compound  case  theory  remark  result
bare NiAl(110)  Cl atom (in Cl3Si; bonded to Si; one of 2 alike) of reacted SiCl4 (split into Cl3Si (on Al and Ni) and Cl (on Al and Ni)), coverage 1.08 per nm²  RPBE ΔSCF on r²SCAN+rVV10 geometries  not checked against measurements; other products may be lower  chemical shift of the chlorine 2p3/2 binding energy relative to chlorine bonded to silicon in SiCl4 vapour, corrected by adding the work function of the adsorbate-free surface -2.88 eV
a-In-Zn-O (cation ratio In:Zn = 1:1)  O atom (bonded to 1 In and 3 Zn at 1.89 to 2.26 Å), defect-free, quenched sample 4  LAK on r²SCAN geometries  such values missed their lab check; a learned potential made the glass  electric quadrupole coupling constant C_Q of the O-17 nucleus -2.17 MHz
gaseous Mo(CO)(PMe3)⁺  sextet, cation of: carbonyl(trimethylphosphine)molybdenum  ωB97X-D3(BJ)  -  zero-point energy 3.335 eV
clean Ru(0001)  reaction Hf(NMe2)4 → C8H23HfN4* + H* (by C-H scission; Hf(NMe2)4 = tetrakis(dimethylamido)hafnium) at a full inhibitor layer of C6H6 (bound by C6H6 → C6H6*; 2.5 per nm²), less one molecule per cell,, 1.57 nm² cell, gas at 10 Pa  transition-state theory on r²SCAN+rVV10  not checked against measurements; an unconfirmed saddle; assumes that the H is carried off; no path to this product was searched; the inhibitors move aside, over an unknown barrier; with estimated vibrations  log10 of the net rate per site in s⁻¹ at 150 °C, ignoring competing reactions -0.9; log10 of the net rate per site in s⁻¹ at 250 °C, ignoring competing reactions -2.0; log10 of the net rate per site in s⁻¹ at 350 °C, ignoring competing reactions -2.7